Calculated properties

Ru5Ir (P-62m) | HSE06 | DOS near EF (about ±0.2 eV) 0.604 states/eV per atom
Mn4ZnGaC2 (P-6m2, #187) | r2SCAN | DOS near EF (about ±0.2 eV) 0.349 states/eV per atom | DOS spin polarization near EF -29.07 % | maximum spin magnetic moment on a single atom 2.540 Bohr magnetons
Pt4CuGa(100) (C2/m, #12), 5.5 Å film | PBEsol | DOS near EF (about ±0.2 eV) 0.935 states/eV per atom
Nb3CN2(001) (Immm, #71), 14.1 Å film | r2SCAN | DOS near EF (about ±0.2 eV) 0.424 states/eV per atom
ZrNiAuAl(10-10) (P-3m1, #164), 3.7 Å film | r2SCAN | DOS near EF (about ±0.2 eV) 0.700 states/eV per atom
Rh2Au3Zn4(10-10) (P-3m1, #164), 7.4 Å film | r2SCAN+D3(BJ)+SOC (remark: doubtful) | DOS near EF (about ±0.2 eV) 0.396 states/eV per atom
MoRh4Pt4 (I4/mmm, #139) | LDA | DOS near EF (about ±0.2 eV) 0.991 states/eV per atom
Mg4Ag5Zn, (110) film, about 9 Å thick | HSE06 (remark: doubtful) | DOS near EF (about ±0.2 eV) 0.310 states/eV per atom
AgTlO2(10-10) (R-3m, #166), 9.9 Å film | r2SCAN | DOS near EF (about ±0.2 eV) 0.675 states/eV per atom
Sr2Ca (I4/mmm) | HSE06 | DOS near EF (about ±0.2 eV) 1.117 states/eV per atom
Ta2WCu(110) (P4/mmm, #123), 6.9 Å film | r2SCAN | DOS near EF (about ±0.2 eV) 0.785 states/eV per atom
CaHg, (110) slab, about 10 Å thick, with Zn for the outermost Hg | PBEsol | DOS near EF (about ±0.2 eV) 0.796 states/eV per atom
IrIn2O6 (P42/mnm), (001) surface, 14.7 Å film | PBEsol | DOS near EF (about ±0.2 eV) 0.603 states/eV per atom | DOS spin polarization near EF 7.01 % | maximum spin magnetic moment on a single atom 0.117 Bohr magnetons
LaY4(10-11) (R-3m, #166), 9.2 Å film | PBEsol | DOS near EF (about ±0.2 eV) 1.936 states/eV per atom
Mg2Si (Pnma), (001) surface, 4.0 Å film | EV93 | DOS near EF (about ±0.2 eV) 0.087 states/eV per atom
PdNi3B2 (Fmm2), (110) surface, 7.5 Å film | HSE06 (remark: doubtful: the cells may differ in a second way, such as a distortion that only some of them made, so their differences needn't come from the stated change) | DOS near EF (about ±0.2 eV) 0.304 states/eV per atom
V2Al3(001) (P4132, #213), 10.0 Å film | r2SCAN+D3(BJ)-ATM | DOS near EF (about ±0.2 eV) 0.680 states/eV per atom
NbRu5Al4 (P4/mmm, #123) | rev-vdW-DF2 | DOS near EF (about ±0.2 eV) 0.610 states/eV per atom
Ag6Cu (R-3) | PBEsol | DOS near EF (about ±0.2 eV) 0.265 states/eV per atom
ScNiAl2 (Cmcm, #63) | PBEsol | DOS near EF (about ±0.2 eV) 0.428 states/eV per atom
RuCoCu2(110) (P4/mmm, #123), 7.1 Å film | PBEsol | DOS near EF (about ±0.2 eV) 1.285 states/eV per atom | DOS spin polarization near EF -27.45 % | maximum spin magnetic moment on a single atom 1.853 Bohr magnetons
Sc4CN (C2/m, #12) | HSE06 | DOS near EF (about ±0.2 eV) 0.377 states/eV per atom
BaAuAl2Ge(100) (I4mm, #107), 8.9 Å film | PBEsol (remark: doubtful) | DOS near EF (about ±0.2 eV) 0.550 states/eV per atom
HfTaCN (P3m1), (11-20) surface, 9.3 Å film | PBEsol | DOS near EF (about ±0.2 eV) 0.491 states/eV per atom
Mg4AgGa5(110) (P4/mmm, #123), 4.2 Å film | r2SCAN (remark: doubtful) | DOS near EF (about ±0.2 eV) 0.347 states/eV per atom
ThPt2B2C (I4/mmm), (100) surface, 7.6 Å film | r2SCAN+SOC | DOS near EF (about ±0.2 eV) 0.610 states/eV per atom
CuGaAl (P4/nmm), (100) surface, 10.2 Å film | BEEF-vdW (remark: doubtful) | DOS near EF (about ±0.2 eV) 0.286 states/eV per atom
La2Sc3(11-20) (R-3m, #166), 3.4 Å film | PBEsol | DOS near EF (about ±0.2 eV) 2.957 states/eV per atom
Sr2AgGe2 (C2/m, #12) | HSE06 | DOS near EF (about ±0.2 eV) 0.336 states/eV per atom
TiSnSe2Te2 (P2/m, #10) | HSE06+D3(BJ) | DOS near EF (about ±0.2 eV) 0.231 states/eV per atom
MgNi2In(10-10) (P63/mmc, #194), 3.7 Å film | PBEsol | DOS near EF (about ±0.2 eV) 0.852 states/eV per atom
YCuP (P-6m2), (11-20) surface, 7.8 Å film | r2SCAN | DOS near EF (about ±0.2 eV) 0.673 states/eV per atom